monoclinic Cd2MnI5Cl (Cm, No. 8) | rVV10 (remark: without LO-TO splitting) | top zone-centre optical mode: 191 cm-1
rhombohedral KLuTe2 (R-3m, No. 166) | SevenNet-l3i5 (machine-learned potential) | bulk modulus B_0: 28 GPa
tetragonal CoNiZn2 (P4/mmm, No. 123) | vdW-DF-cx | mean density of states in a window of roughly ±0.2 eV centred on E_F: 0.640 states/eV per atom | average Fermi velocity: 2.800 10⁵ m/s
triclinic K3H3BrCl2I3 (P1, No. 1) | PBEsol (remark: doubtful) | reciprocal of the direction-averaged inverse hole effective mass: 1.415 m0